Simulation summary

## NiPdFe3Mn3 [Cmcm]
GGA-PBEsol results
magnetic moment: 2.01 μB/atom

## ordered CsCd0.5Zn0.5F3 [I4/mmm]
GGA-PBEsol results
volume: 16.2 Å³/atom

## ordered Ge3Sn0.5Si1.5C3 [Pm], (001) in-plane biaxial strain of +2%, no out-of-plane cell relaxation
PET-OMat-S (machine-learned potential) results
energy relative to the unstrained cell: 11.77 meV/atom
mean in-plane stress, positive in tension: 6.297 GPa

## C7H8Se [P21], at 0.5 GPa
rVV10 results
volume: 10.1 Å³/atom

## Zn6Au2AgTa3 [Cmmm]
HSE results
density of states within about 0.4 eV of the Fermi level: 0.307 states/eV per atom
shear modulus (Hill average): 51.48 GPa
Young's modulus (Hill average): 137.2 GPa
Poisson's ratio (Hill average): 0.332
longitudinal speed of sound in a polycrystal: 4.057 km/s
transverse speed of sound in a polycrystal: 2.033 km/s

## HgMn4O5 [I4/m], ↑↓↑↓ spin stacking of (001) planes
HSE results
calculated band gap: 0.00 eV

## MnLa2CdO6 [R-3]
PBEsol+DMFT results
largest lasting moment of a d shell in the paramagnet: 2.968 μB
largest instantaneous moment of a d shell: 3.170 μB

## Ag8In3Sn [R3m], +3% uniaxial strain along [0001]
HSE results
volume: 20.8 Å³/atom

## antiperovskite InTi3N, -1.6% axial strain in the [001] direction
SevenNet-l3i5+D3(BJ) (machine-learned potential) results
energy relative to the unstrained cell: 2.268 meV/atom
uniaxial stress, positive in tension: -3.191 GPa

## Ga5FeTa [P4/mmm], -2.25% isotropic strain within the (001) plane
GGA-PBEsol results
reflectance at 589 nm: 51.01 %
refractive index at 589 nm: 3.191
extinction coefficient at 589 nm: 2.913
refractive index at 193 nm: 1.415
extinction coefficient at 193 nm: 3.097

## Cd2Zn2Se3Te [C2], +0.5% biaxial strain in the (001) plane
mBEEF results
electron effective mass: 0.11 m_e

## Al4ZrTi2O12 [R-3], -1.5% uniaxial strain along [11-20]
GGA-PBEsol results
calculated smallest direct gap: 3.338 eV

## Ga2In3Sc2N7 [I4mm], at 2 gigapascals
HSE results
calculated smallest direct gap: 1.670 eV

## IrTiO3 [R-3m]
GGA-PBEsol results
formation energy: -0.67 eV/atom

## Y2ScIrIn3Sn2 [Amm2]
SevenNet-0 (machine-learned potential) results
remark: doubtful: it relaxed to a cell whose proportions differ from the given one's by over 8%
volume: 24.5 Å³/atom

## Fr3HCl2 [P-3m1]
GGA-PBEsol results
static dielectric constant: 7.7

## ScAsRu2O6 [C2/m]
RPA@r2SCAN results
formation energy: -1.07 eV/atom

## Al2ScLaO6 [P-3m1]
GW (G0W0@r2SCAN) results
onset of strong absorption (10 per μm): 5.856 eV
reflectance at 589 nm: 9.637 %
refractive index at 589 nm: 1.900
extinction coefficient at 589 nm: 0.000
refractive index at 193 nm: 2.482
extinction coefficient at 193 nm: 0.209

## CoCaNaH6 [F-43m]
optB88-vdW results
electron effective mass: 0.71 m_e

## AlIn8 [I4/mmm]
r²SCAN results
remark: doubtful
density of states within about 0.2 eV of the Fermi level: 0.473 states/eV per atom

## In2Se [C2/m], +2.4% isotropic strain within the (100) plane
mTASK results
calculated band gap: 0.00 eV

## HfCe2N2S2 [I4/mmm]
MACE-MPA-0 (machine-learned potential) results
bulk modulus: 100 GPa

## BiRhSe [P213], +1% isotropic strain within the (111) plane
SevenNet-l3i5 (machine-learned potential) results
volume: 21.9 Å³/atom

## ordered NaMg0.5Hg0.5F3 [R3], ordered R3 structure with 77% unlike-atom pairs
rMS-RPBEl results
remark: doubtful: it includes the strain energy of another functional's geometry
formation energy: -2.40 eV/atom